DFT results

- YCu3Pd4O12 in Im-3: r2SCAN mean Cu spin magnetic moment including the spin polarization it induces 1.05 μB
- Cs4Ce3PuSe8 in R-3m, no. 166: r²SCAN+rVV10 effective mass of conduction electrons within the a–b plane 16 mₑ
- Sr2MnCmO6 in P2_1/c, no. 14: r²SCAN+U average volume per atom 13.3 Å3/atom
- Zn2MnTe3 in P3m1: r²SCAN+rVV10 modulus of rigidity (G) 19.3 GPa, elastic modulus 51.1 GPa, ν 0.32, ρ 5.42 g/cm^3, bulk modulus under hydrostatic loading 48.4 GPa, universal anisotropic index 0.72